Bi4Se3 (R-3m): theory against experiment

Lattice constant a. Calculations give 4.264 Å with GGA-PBEsol. In the lab it is 4.27 Å (single crystal).